Hf2AgZn2 (space group No. 127), (101) surface, 10.2 Å film | r²SCAN | workfunction 3.80 eV
Ba8CuGa2 (space group No. 12), (110) surface, 10.8 Å film | vdW-DF3-opt2 | workfunction 2.46 eV
Ni3CuSn3 (space group Cm), (010) surface, 6.1 Å film | GGA-PBEsol | workfunction 4.48 eV
IrRh2CoAl4 (space group No. 166), (11-20) surface, 6.2 Å film | r²SCAN+rVV10 | workfunction 5.01 eV
Ir5Pt (space group No. 123), (110) surface, 5.8 Å film | N12 | workfunction 5.15 eV
CaCuPtGe2 (space group I-4m2), (100) surface, 4.2 Å film | HSE | workfunction 3.81 eV
PdAgF4 (space group P21/c), (001) surface, 8.4 Å film | WC (remark: doubtful) | workfunction 6.72 eV
ScZnIn (space group P63mc), (11-20) surface, 4.5 Å film | r²SCAN | workfunction 4.15 eV